DFT results

Formula; Space group; Theory; Remark; Result
SrAlGaB2O7; R3; EV93; -; theoretical bandgap 4.83 eV
Mg₄PtAgGe₂; P6̄m2; hybrid DFT (HSE06); -; average volume per atom 18.6 Å³/atom
Sr₂IrRuFe₂Ge₄; C222; MACE-MPA-0 (machine-learned potential); -; average volume per atom 19.2 Å³/atom
AgMgCuSe₂; P2/c; DFT-PBEsol; without LO-TO splitting; maximum zone-center phonon frequency (no LO-TO splitting) 318 1/cm